WC predicts that Cl6InRbSn (P312, trigonal) has a calculated energy gap of 2.6 eV. DFT (LDA) predicts that Al2Cu2Pt (Cm, monoclinic) has a calculated energy gap of 0.0 eV. PBEsol+SOC gives MnNi5 (Cmmm) a calculated energy gap of 0.0 eV. HSE06@PBE gives NaO (Immm, orthorhombic) a calculated energy gap of 4.0 eV.